LaO₆Y₃ (No. 206), positive charge carriers (holes)
functional: HSE06 + spin-orbit coupling
Seebeck coefficient at 600 K (doping 1e+18 per cm³): 781 μV/K
Seebeck coefficient at 600 K (doping 1e+19 per cm³): 582 μV/K
Seebeck coefficient at 600 K (doping 1e+20 per cm³): 384 μV/K
Seebeck coefficient at 600 K (doping 1e+21 per cm³): 190 μV/K

Te₅Zr (No. 8), positive charge carriers (holes)
functional: r²SCAN + spin-orbit coupling
remark: The undoped crystal's own electrons and holes change the coefficient by 10 μV/K or more up to 10¹⁸ per cm³ at 300 K, up to 10¹⁹ at 600 K and up to 10²⁰ at 900 K, and the second set's often at heavier doping and lower temperature too. Those values hang on the gap, and on giving electrons and holes the same relaxation time. r2SCAN usually makes a gap too narrow. HSE06 gives these bands a gap of 0.29 eV
Seebeck coefficient at 600 K (doping 1e+18 per cm³): 46 μV/K
Seebeck coefficient at 600 K (doping 1e+19 per cm³): 211 μV/K
Seebeck coefficient at 600 K (doping 1e+20 per cm³): 156 μV/K
Seebeck coefficient at 600 K (doping 1e+21 per cm³): 48 μV/K

CdHg₄Se₄Te (No. 119), positive charge carriers (holes)
functional: r²SCAN + spin-orbit coupling
remark: The undoped crystal's own electrons and holes change the coefficient by 10 μV/K or more up to 10¹⁹ per cm³ at 300 K, up to 10²⁰ at 600 K and up to 10²⁰ at 900 K, and the second set's often at heavier doping and lower temperature too. Those values, of which some even have their sign reversed, hang on the gap, and on giving electrons and holes the same relaxation time. r2SCAN can close a real gap
Seebeck coefficient at 600 K (doping 1e+18 per cm³): -64 μV/K
Seebeck coefficient at 600 K (doping 1e+19 per cm³): -23 μV/K
Seebeck coefficient at 600 K (doping 1e+20 per cm³): 155 μV/K
Seebeck coefficient at 600 K (doping 1e+21 per cm³): 74 μV/K

O₈PbRb₂Se₂ (No. 166), positive charge carriers (holes)
functional: HSE06 + spin-orbit coupling
Seebeck coefficient at 600 K (doping 1e+18 per cm³): 768 μV/K
Seebeck coefficient at 600 K (doping 1e+19 per cm³): 570 μV/K
Seebeck coefficient at 600 K (doping 1e+20 per cm³): 371 μV/K
Seebeck coefficient at 600 K (doping 1e+21 per cm³): 171 μV/K

calcium titanate-type Al₂MgO₄, electron carriers
functional: HSE06 + spin-orbit coupling
Seebeck coefficient at 600 K (doping 1e+18 per cm³): -457 μV/K
Seebeck coefficient at 600 K (doping 1e+19 per cm³): -262 μV/K
Seebeck coefficient at 600 K (doping 1e+20 per cm³): -99 μV/K

TlBr2 (Pnna), holes
functional: HSE06 + spin-orbit coupling
Seebeck coefficient at 600 K (doping 1e+18 per cm³): 706 μV/K
Seebeck coefficient at 600 K (doping 1e+19 per cm³): 507 μV/K
Seebeck coefficient at 600 K (doping 1e+20 per cm³): 310 μV/K
Seebeck coefficient at 600 K (doping 1e+21 per cm³): 118 μV/K

Bi₂ClHoO₄ (No. 123), positive charge carriers (holes)
functional: HSE06
Seebeck coefficient at 600 K (doping 1e+18 per cm³): 665 μV/K
Seebeck coefficient at 600 K (doping 1e+19 per cm³): 467 μV/K
Seebeck coefficient at 600 K (doping 1e+20 per cm³): 275 μV/K
Seebeck coefficient at 600 K (doping 1e+21 per cm³): 123 μV/K

Sr3GeS4 (Pmn21), holes
functional: HSE06 + spin-orbit coupling
Seebeck coefficient at 600 K (doping 1e+18 per cm³): 596 μV/K
Seebeck coefficient at 600 K (doping 1e+19 per cm³): 398 μV/K
Seebeck coefficient at 600 K (doping 1e+20 per cm³): 206 μV/K
Seebeck coefficient at 600 K (doping 1e+21 per cm³): 59 μV/K

Ag₃Se₃Y (No. 148), electron carriers
functional: HSE06 + spin-orbit coupling
Seebeck coefficient at 600 K (doping 1e+18 per cm³): -364 μV/K
Seebeck coefficient at 600 K (doping 1e+19 per cm³): -180 μV/K
Seebeck coefficient at 600 K (doping 1e+20 per cm³): -59 μV/K

IrSe₂ (No. 62), electron carriers
functional: r²SCAN + spin-orbit coupling
remark: The undoped crystal's own electrons and holes change the coefficient by 10 μV/K or more up to 10²¹ per cm³ at 300 K, up to 10²¹ at 600 K and up to 10²¹ at 900 K, and the second set's often at heavier doping and lower temperature too. Those values, of which some even have their sign reversed, hang on the overlap, and on giving electrons and holes the same relaxation time. r2SCAN can close a real gap. HSE06 gives these bands no gap
Seebeck coefficient at 600 K (doping 1e+18 per cm³): 18 μV/K
Seebeck coefficient at 600 K (doping 1e+19 per cm³): 18 μV/K
Seebeck coefficient at 600 K (doping 1e+20 per cm³): 15 μV/K
Seebeck coefficient at 600 K (doping 1e+21 per cm³): -13 μV/K

Bi₃GaO₆ (No. 36), electron carriers
functional: HSE06 + spin-orbit coupling
Seebeck coefficient at 600 K (doping 1e+18 per cm³): -626 μV/K
Seebeck coefficient at 600 K (doping 1e+19 per cm³): -429 μV/K
Seebeck coefficient at 600 K (doping 1e+20 per cm³): -238 μV/K
Seebeck coefficient at 600 K (doping 1e+21 per cm³): -80 μV/K

GeSSe (No. 25), positive charge carriers (holes)
functional: r²SCAN + spin-orbit coupling
remark: The undoped crystal's own electrons and holes change the coefficient by 10 μV/K or more up to 10¹⁸ per cm³ at 300 K, up to 10¹⁹ at 600 K and up to 10²⁰ at 900 K, and the second set's often at heavier doping and lower temperature too. Those values, of which some even have their sign reversed, hang on the gap, and on giving electrons and holes the same relaxation time. r2SCAN usually makes a gap too narrow. HSE06 gives these bands a gap of 0.92 eV
Seebeck coefficient at 600 K (doping 1e+18 per cm³): -53 μV/K
Seebeck coefficient at 600 K (doping 1e+19 per cm³): 304 μV/K
Seebeck coefficient at 600 K (doping 1e+20 per cm³): 256 μV/K
Seebeck coefficient at 600 K (doping 1e+21 per cm³): 78 μV/K